Computed values

r²SCAN predicts that LaAu4Al4 [P42/nmc] has a reflectance (450 nm) of 57 %, a reflectance (550 nm) of 60 %, a reflectance (633 nm) of 61 % and a reflectance (650 nm) of 62 %.